First-principles data

intermetallic Nb2W4PtAl (Pm) by r2SCAN+rVV10 (remark: doubtful: it includes the strain energy of another functional's geometry) -> energy of mixing from W6PtAl and Nb6PtAl in the Pm-3 structure 45.85 meV/atom